| crystal | system | functional | remark | out-of-plane IR intensity per cell [km/mol] |
|---|---|---|---|---|
| α-cristobalite SiO₂(101) slab bearing 4.9 single silanols (≡Si-OH) per square nanometer of surface | band of the torsion of OH bonded to Hf (one mode per cell) at the reacting site before the step Hf-O-H* + GaMe3 → Hf-O-GaMe2* + CH4 (earlier: HfCl4 binds at O-H and loses Cl as HCl, then H2O replaces the grafted group's Cl with OH, releasing HCl (three times)), cell area 1.6 nm² | DFT (PBEsol) | not checked against measurements; less sure, as it couples to atoms that were held | 12 |
| clean (2 × 1) Si(001) surface | band of the wag of H bonded to Ge and Si (mixed with the torsion of GeH2 bonded to Ge; one mode per cell) at the reacting site after the step Ge2H6(g) → Ge2H5* + H* (at neighbouring atoms of two dimers in one row (bare Si and bare Ge)), cell area 2.4 nm² | DFT (PBEsol) | not checked against measurements; the product may have lower forms | 0.1 |